| compound | symmetry | case | method | result |
|---|---|---|---|---|
| InNaO | P4/mmm, no. 123 | +2.4% biaxial strain in the (001) plane, other dimensions held | DFT-PBEsol | DOS near EF (about ±0.2 eV) 0.227 states/eV per atom; average Fermi velocity 5.324 10⁵ m/s; elastic strain energy 5.288 meV atom⁻¹; average in-plane stress (tensile positive) 2.077 GPa |
| CdCu₅ | P6/mmm, no. 191 | - | DFT (LDA) | DOS near EF (about ±0.2 eV) 0.343 states/eV per atom |
| TiWGe | P-62m | - | LDA (VWN) | DOS near EF (about ±0.2 eV) 0.898 states/eV per atom |
| rock-salt ZrN | Fm-3m | - | LDA (VWN) | DOS near EF (about ±0.2 eV) 0.330 states/eV per atom; average Fermi velocity 10.28 10⁵ m/s |